Simulation summary

InLi$_8$ (space group I4/mmm, No. 139), cell parameters taken from Li$_8$Ag; DFT (PBEsol) (remark: doubtful: the k-mesh, or the interpolation on it, may be too coarse); N(E) within ~0.2 eV of E$_F$: 0.394 states/eV per atom
Zn$_3$Pd$_2$Y (space group P6/mmm, No. 191); DFT (r2SCAN); N(E) within ~0.2 eV of E$_F$: 0.520 states/eV per atom
Sn$_2$MoZrS$_8$ (space group C2/m, No. 12); MACE-MPA-0 (machine-learned potential); G$_{Hill}$: 21.76 GPa; isotropic Young's modulus in the Voigt–Reuss–Hill (VRH) scheme: 54.11 GPa; ν (Hill average): 0.244; v$_L$ (polycrystal): 3.977 km s⁻¹; polycrystalline shear wave velocity: 2.315 km s⁻¹; Θ$_D$ (elastic): 268.0 K
Cd$_4$SnS$_2$Te$_3$ (space group I4mm, No. 107), cell parameters taken from SnGe$_4$S$_2$Te$_3$; vdW-DF; N(E) within ~0.2 eV of E$_F$: 0.200 states/eV per atom
Ni$_2$CuIO$_6$ (space group R3, No. 146); DFT (r2SCAN) (remark: doubtful); average volume per atom: 10.7 Å3/atom
ordered SnAs$_{0.75}$P$_{0.25}$ (space group Pm-3m, No. 221); TM; ΔH$_f$: -0.13 eV per atom
RuNaS$_3$ (space group R-3, No. 148); DFT (PBEsol); N(E) within ~0.2 eV of E$_F$: 0.318 states/eV per atom
C$_5$H$_5$NO (space group P4$_1$2$_1$2, No. 92), under 2 GPa; rVV10; theoretical direct gap E$_g$,dir: 3.024 eV
AlNiTlF$_6$ (space group P312, No. 149), (0001)-plane biaxial strain: +3.6%, cell clamped out of plane; mBJ; total magnetic moment per atom: 0.22 μB per atom
InVO4 (space group Cmcm); hybrid DFT (HSE06); theoretical electronic band gap: 4.83 eV
Sb$_3$AsSe$_3$ (space group R-3m, No. 166); rev-vdW-DF2; average volume per atom: 26.9 Å3/atom
Mo$_4$CrNb (space group Cmmm, No. 65); DFT (PBEsol); average volume per atom: 15.0 Å3/atom